{"compound": "an adatom of Cl on free-standing monolayer 2H-MoS2", "method": "dielectric-dependent range-separated hybrid r2SCAN", "remark": "such values missed their lab check", "(0/+) thermodynamic transition level above the valence band edge [eV]": 0.76, "(0/+) thermodynamic transition level below the conduction band edge [eV]": 2.00, "vacuum-referenced (+1/0) charge transition level [eV]": -5.90, "(-/0) thermodynamic transition level above the valence band edge [eV]": 1.71, "(-/0) thermodynamic transition level below the conduction band edge [eV]": 1.04, "vacuum-referenced (0/-1) charge transition level [eV]": -4.94}
{"compound": "the reaction cyclo[C(CH(CH2)2)CHCC(CH3)(O)CHCH]* → cyclo[C(CH(CH2)2)CCHC(CH3)(O)CCH]* + H* on Ru(10-15)", "method": "rev-vdW-DF2", "remark": "this method missed its lab check", "forward barrier E_a,fwd, referenced to the adsorbed reactant [eV]": 0.78}
{"compound": "La-doped m-ZrO₂ (P21/c), 6.25 cat% La, with 1.56% compensating O vacancies", "system": "clamped to the polar phase's (001) plane at +1% biaxial strain, in its own lowest orientation, one quasi-random Zr30La2O63 cell", "method": "r2SCAN+rVV10", "mass density [g/cm3]": 5.841, "ω_eff of the polar phonons [cm-1]": 324}
{"compound": "In-Zn-O in the amorphous phase (In:Zn at. ratio 1:3)", "system": "In atom (bonded to 5 O; 3.86 Å from the defect) at an O vacancy holding one H (charge -1; as H on metal; the missing O was bonded to 1 In and 3 Zn; nearest metals Zn at 1.5 Å, Zn at 1.8 Å, In at 2.0 Å, Zn at 2.5 Å and Zn at 3.1 Å)", "method": "DFT-r2SCAN", "remark": "such values missed their lab check, which had only other elements; a learned potential made the glass; it may ionize in a larger cell; metals trap two of the electrons, and in HSE06 such forms are almost never as stable as charge +1", "¹¹⁵In NQCC (C_Q) [MHz]": 239, "asymmetry η_Q of the quadrupole coupling tensor": 0.39}